According to RPBE//rev-vdW-DF2, the reaction CNH* → CN* + H* on Ru(10-15) (remark: not checked against measurements) has a reaction energy (each species adsorbed separately) of -0.19 eV. At the r2SCAN+rVV10//rev-vdW-DF2 level, the surface dissociation step H2(ad) → 2 H(ad) on molybdenum(321) with a pre-existing carbon coverage of 7.2 atoms per nm² (in-plane cell area 1.11 nm²) (remark: not checked against measurements; the surface itself rearranges) shows a reaction energy (each species adsorbed separately) of -0.92 eV. At the ωB97M-V//r2SCAN+rVV10 level, the reaction Si-H* + Ru(dmbd)(CO)3 → Si-Ru(CO)3(dmbd·H)* (Ru(dmbd)(CO)3 = tricarbonyl(2,3-dimethylbutadiene)ruthenium) on Si(100)-(2×1), with one H on each dimer atom (1.18 nm² cell) (remark: not checked against measurements) shows a reaction energy (from the separated reactants to the adsorbed products) of -0.45 eV. According to RPBE//rev-vdW-DF2, cyclo[C(CH2CH3)CH2CH2CH2CH]* → cyclo[C(CH2CH3)CH2CH2CHCH]* + H* on Rh(111) (remark: not checked against measurements) has a reaction energy (each species adsorbed separately) of -0.21 eV. At the optB88-vdW//r2SCAN+rVV10 level, the reaction O-H* + HfI4 → O-HfI3* + HI at a full inhibitor layer of butylphosphonic acid (bound by BuPO3H2 + OH* → PC4H10O3* + H2O; 3.4 per nm²), less one molecule per cell, on a-SiO2 slab with 4.1 surface OH per nm² (A = 1.45 nm² per cell) (remark: not checked against measurements; one patch of a glass that a learned potential made; the slab has a lower form) shows a reaction energy (from the separated reactants to the adsorbed products) of -0.81 eV.